DFT results

Within rev-vdW-DF2, PFO/Ir(111) is found to have a minimum adsorbate–surface O–Ir distance of 2.17 Å, a minimum adsorbate–surface P–Ir distance of 2.27 Å, a d_O–P of the adsorbed species of 1.56 Å and a d_P–F of the adsorbed species of 1.58 Å.